Computed values

| Formula | System | Theory | Remark | FS energy referenced to the separated reactants, neutral dangling bond and gas-phase H2O [eV] |
|---|---|---|---|---|
| a Ga dangling bond (backed by three N) near the interface of SiO2 on the polar faces of Al0.25Ga0.75N | 0.6 Å into the Al0.25Ga0.75N from interface 1, the metal face, (0001), of Al0.25Ga0.75N against SiO2, total charge 0, reaction: Ga• + H2O → Ga-OH + H | r2SCAN+rVV10 | one path at one site in one model; the released atom ends up bonded, not free; the products have a lower arrangement; not checked against measurements | -0.89 |